AgCuAl$_{4}$ (space group P3m1), Ag$_\text{Al}^{0}$ defect (site 4 of 4), 24-atom cell / r²SCAN / density of states within about 0.4 eV of the Fermi level 0.308 states/eV per atom